Calculations on CoGa2F9 in C2/m with r2SCAN+U yield a cell volume per atom of 13 A^3/atom.

With r2SCAN+rVV10, we obtain for Tl2CuBr3Cl in Immm a cell volume per atom of 28 A^3/atom.

With r2SCAN meta-GGA, we obtain for Ti3O3N2 in Cm a cell volume per atom of 11 A^3/atom.

With r2SCAN meta-GGA, we obtain for Mg4RhCu in I422 a cell volume per atom of 18 A^3/atom.

With r2SCAN meta-GGA, we obtain for Mg2Ag5Au in Pbam a cell volume per atom of 17 A^3/atom.

Calculations on MnTi5Se10 in P-1 with r2SCAN meta-GGA yield a cell volume per atom of 22 A^3/atom.

Calculations on La3RuRh in P2_1/c with r2SCAN meta-GGA yield a cell volume per atom of 27 A^3/atom.

With r2SCAN meta-GGA, we obtain for La6C2NCl3 in C2/m a cell volume per atom of 23 A^3/atom.

Calculations on Cs2U2NpSe6 in C2/m with r2SCAN+rVV10 yield a cell volume per atom of 36 A^3/atom.

With r2SCAN+rVV10, we obtain for Ag2Te3 in Immm a cell volume per atom of 28 A^3/atom.

With r2SCAN+U, we obtain for RbMn2PuBr8 in P-3 a cell volume per atom of 35 A^3/atom.

With r2SCAN meta-GGA, we obtain for ordered Sr3In0.5Al0.5 in I4/mmm a cell volume per atom of 44 A^3/atom.